## CuCl on the (101) face of Al/Cu-terminated θ-CuAl<sub>2</sub>
detailed balance with unit sticking on rev-vdW-DF2 results
remark: this method missed its lab check on binding energies
log10 of the thermal desorption rate constant k<sub>des</sub> in s⁻¹ at 200 °C: -20.5
log10 of the thermal desorption rate constant k<sub>des</sub> in s⁻¹ at 300 °C: -14.2
log10 of the thermal desorption rate constant k<sub>des</sub> in s⁻¹ at 400 °C: -9.8